Calculated properties

Crystal & Symmetry & Case & Theory & Remark & Result \\
\hline
Al₅Cu(1 1 0) surface & Pmmm & film thickness 4.5 Å & r2SCAN & - & γ_surf 0.9 J/m^2 \\
PtCo₂Ir & R-3m & - & r2SCAN & - & cell parameter a 2.671 angstrom; lattice constant c 25.53 angstrom; mass per unit volume 15.96 g/cm³; mean nearest-neighbour distance 2.615 angstrom; minimum nearest-neighbour distance 2.603 angstrom \\
In₂Ca₂SrGe(0 1 0) surface & Cmcm & film thickness 11.7 Å & HSE06 & - & calculated E_g 0.0 eV \\
VLaO₄ & P2₁/c & W_V, on 1 of 4 sublattice sites & r2SCAN+rVV10 & - & total magnetization of the cell 1 μB; largest local magnetic moment (spin contribution) 0.698 μB \\
SnGeO₄ & Cmmm & Al_Sn, Al doping level: 25% & PBEsol & doubtful & total magnetization of the cell 0.180 μB; largest local magnetic moment (spin contribution) 0.033 μB \\
Zr8N2O3 & C2/m & (110) surface, 16.4 Å film & HSE03 & - & DOS within ~0.2 eV of E_F 0.453 states/eV per atom \\
K2PuCl6 & C2/m & S substituting for Cl (2-fold site), 1 in 24 & PBEsol & - & cell parameter a 12.48 angstrom; length of lattice vector b 7.161 angstrom; lattice constant c 7.365 angstrom; average distance from the dopant site to its nearest neighbor 2.389 angstrom; change in average atomic volume -0.797 % \\
L12 Pt3In & Pm-3m & - & vdW-DF2 & - & DOS within ~0.4 eV of E_F 0.838 states/eV per atom \\
Co2Ni7 & - & (11-20) film, about 8 Å thick ({211} on the underlying cubic axes), with Fe for the outermost Ni & PBEsol & - & mean nearest-neighbour distance 2.390 angstrom; distance between the outermost atomic planes 7.601 angstrom; substituent–host NN distance in the slab 2.359 angstrom \\
NbTa₃P₄ & Imm2 & - & r2SCAN & - & volume 16 Å³ per atom \\
CoAl3 & P63/mmc & - & optB88-vdW & - & DOS within ~0.4 eV of E_F 0.221 states/eV per atom \\
Al₄AgPt₃Sr₂ & P-4m2 & - & rev-vdW-DF2 & - & DOS within ~0.4 eV of E_F 0.541 states/eV per atom \\